Computed values

molybdenum phosphide (MoP) [P6₃/mmc], (10-10) slab, 14.0 Å film
functional: PET-OMAD-S (machine-learned potential)
surface energy γ: 1.5 J m-2

ordered GeTe₀.₇₅Se₀.₂₅, two-dimensional crystal
functional: DFT-PBE
valence band maximum below the vacuum level: 4.3 eV

GeBiSbTe₄ [P2]
functional: PW91
remark: doubtful: it includes the strain energy of another functional's geometry
formation energy per atom: -0.1 eV/atom

La3Pb7 [Cmmm], (010) surface, 13.0 Å film
functional: PET-OMat-S (machine-learned potential)
surface energy γ: 0.5 J m-2

Mg2GeSiN4 [Pc]
functional: DFT-PBEsol
hole effective mass (harmonic mean over directions): 1.656 mₑ
G_VRH: 93.04 GPa
aggregate Young's modulus Y (VRH): 235.2 GPa

2H-MoTe₂ [P6₃/mmc], two-dimensional crystal, 3 layers
functional: DFT (LDA)
valence band maximum below the vacuum level: 5.0 eV
measured: MoTe2 (P63/mmc): ionisation energy 4.9 eV ((0001) face, photoemission)

potassium aluminum telluride (KAlTe₂) [I4/mcm], Al-site Si, under -2% of biaxial strain in the (001) plane, 1 in 8
functional: DFT-PBEsol
unit cell dimension a: 8.335 angstrom
c: 6.930 angstrom
doped-site bond distance d_avg, averaged over the 4 nearest neighbours: 2.663 angstrom
atomic volume change ΔΩ/Ω0: 0.033 %

epsilon-GaTe, two-dimensional crystal, 2 layers
functional: PET-OMAD-S+D3(BJ) (machine-learned potential)
cleavage energy: 0.5 J m-2

In₃Ga₃S₂Se₄ [Cm]
functional: rev-vdW-DF2
electron effective mass: 0.11 mₑ

TiTaGe₂Si₂ [C2], (100) slab, 8.5 Å film
functional: DFT-PBEsol
density of states N(E) averaged over approximately EF ± 0.2 eV: 0.620 states/eV per atom

SrHfSb2 [R-3m], Se substituting for Sb, 1 in 14
functional: DFT (LDA)
density of states N(E) averaged over approximately EF ± 0.4 eV: 0.284 states/eV per atom

potassium lanthanum titanium oxide (KLaTi₂O₆) [Fm-3m]
functional: DFT-PBE
formation energy per atom: -3.0 eV/atom